Relaxed structures from a DFT study of cleavage through a sheet of P on Fe sites in the (100) plane of Fe (Im-3m); 3.22 P per nm² or 1 per 4 primitive cells of the plane, neutral cell, cut between atomic planes 1.39 Å apart

They can include metastable forms, forms that only their symmetry keeps from distorting, and reference structures, such as a clean host or a free molecule. Many lattices were held, and may come from another functional. Learned potentials proposed many of the starting structures, and made any amorphous part.

A slab (39 Fe and 1 P atoms, net moment 88.5 μB), relaxed in PBEsol with the first 8 atoms held:
40
Lattice="5.5761 0 0 0 5.5761 0 0 0 25" pbc="T T F"
Fe 1.393 1.395 11.826
Fe 4.181 1.395 11.826
Fe 1.393 4.183 11.826
Fe 4.181 4.183 11.826
Fe 2.787 0.001 13.22
Fe 5.575 0.001 13.22
Fe 2.787 2.789 13.22
Fe 5.575 2.789 13.22
Fe 1.393 1.395 6.258
Fe 4.181 1.395 6.258
Fe 1.393 4.183 6.258
Fe 4.181 4.183 6.258
Fe 2.787 0.001 7.625
Fe 5.575 0.001 7.628
Fe 2.787 2.789 7.626
Fe 5.575 2.789 7.625
Fe 1.394 1.395 9.046
Fe 4.181 1.395 9.046
Fe 1.394 4.182 9.046
Fe 4.181 4.182 9.046
Fe 2.787 0.001 10.437
Fe 5.575 0.001 10.441
Fe 2.787 2.789 10.438
Fe 5.575 2.789 10.437
Fe 1.397 1.398 14.609
Fe 4.178 1.398 14.609
Fe 1.397 4.179 14.609
Fe 4.178 4.179 14.609
Fe 2.787 0.001 15.999
Fe 5.575 0.001 16.012
Fe 2.787 2.789 16.013
Fe 5.575 2.789 15.999
Fe 1.396 1.397 17.432
Fe 4.179 1.397 17.432
Fe 1.396 4.18 17.432
Fe 4.179 4.18 17.432
P 2.787 2.789 18.635
Fe 5.575 0.001 18.727
Fe 2.787 0.001 18.788
Fe 5.575 2.789 18.788

A slab (39 Fe and 1 P atoms, net moment 88.4 μB), relaxed in PBEsol with the first 8 atoms held:
40
Lattice="5.5761 0 0 0 5.5761 0 0 0 25" pbc="T T F"
Fe 1.394 1.394 11.826
Fe 4.182 1.394 11.826
Fe 1.394 4.182 11.826
Fe 4.182 4.182 11.826
Fe 0 0 13.22
Fe 2.788 0 13.22
Fe 0 2.788 13.22
Fe 2.788 2.788 13.22
Fe 1.394 1.395 6.258
Fe 4.182 1.392 6.257
Fe 1.394 4.181 6.258
Fe 4.182 4.184 6.257
Fe 0 0 7.628
Fe 2.788 0 7.625
Fe 0 2.788 7.625
Fe 2.788 2.788 7.625
Fe 1.395 1.395 9.046
Fe 4.181 1.395 9.046
Fe 1.395 4.181 9.046
Fe 4.181 4.181 9.046
Fe 0 0 10.441
Fe 2.788 0 10.437
Fe 0 2.788 10.437
Fe 2.788 2.788 10.438
Fe 1.397 1.397 14.609
Fe 4.178 1.398 14.61
Fe 1.397 4.18 14.609
Fe 4.179 4.178 14.61
Fe 2.797 0 15.998
Fe 5.569 0.002 16.012
Fe 2.789 2.788 16.012
Fe 5.575 2.785 15.999
Fe 1.401 1.384 17.42
Fe 1.394 4.191 17.411
Fe 4.185 4.169 17.443
Fe 4.177 1.407 17.45
P 2.758 2.797 18.633
Fe 5.549 0.009 18.731
Fe 0.083 2.788 18.789
Fe 2.787 5.552 18.787

A periodic cell of the crystal with a sheet of the guest (Fe39P, net moment 80.5 μB), relaxed in PBEsol with its height free:
{"group": "P4/mmm", "cell": {"a": 5.576, "c": 13.914}, "sites": [["Fe", "1d", 0.5, 0.5, 0.5], ["Fe", "2e", 0, 0.5, 0.5], ["Fe", "2g", 0, 0, 0.1002], ["Fe", "2g", 0, 0, 0.3], ["Fe", "2h", 0.5, 0.5, 0.1007], ["Fe", "2h", 0.5, 0.5, 0.3025], ["Fe", "4i", 0, 0.5, 0.1001], ["Fe", "4i", 0, 0.5, 0.3008], ["Fe", "4j", 0.25, 0.25, 0], ["Fe", "8r", 0.2479, 0.2479, 0.4009], ["Fe", "8r", 0.2502, 0.2502, 0.2002], ["P", "1b", 0, 0, 0.5]]}
